Simulation summary

crystal & symmetry & functional & incompressibility [GPa] \\
\hline
LiLuMgN2 & P3m1, No. 156 & r²SCAN & 140 \\
MgCd2BeTe4 & I-4 & r²SCAN+rVV10 & 45 \\
HfZrFe2Ru2Si2 & P-4m2, No. 115 & r²SCAN & 229 \\
Ca2PdC6 & R-3m & r²SCAN & 109 \\
Li4Be4Sb3As & I-42m, No. 121 & r²SCAN & 61 \\
NaZr3O2N2 & R-3m, No. 166 & GGA-PBEsol & 159 \\
cesium chromate & Pnma, No. 62 & r²SCAN & 25 \\
InSn2Te2I & Cmcm, No. 63 & r²SCAN+rVV10 & 24 \\
YZr4N4 & I4/m, No. 87 & r²SCAN & 199 \\
Ni2Ga2Sb & P3m1, No. 156 & r²SCAN & 117 \\
LiCu3 & Pm-3m, No. 221 & r²SCAN & 108 \\
Al2TaVN4 & Pmmn & r²SCAN & 312 \\